the aqueous half-reaction [As(C6H4O2)(OH)4]⁻ + 2 e⁻ ⇌ [AsO2(C6H4O2)]³⁻ + 2 H2O (ligand, in any protonation state: catecholate) was studied in PBE0-D3(BJ)/SMD//B3LYP-D4 with no outer waters and a literature proton hydration energy (remark: the same calculation in ωB97M-V/SMD missed its lab check; the method's mean absolute error on like measurements is 0.38 V), where its standard reduction potential vs SHE equals -0.93 V.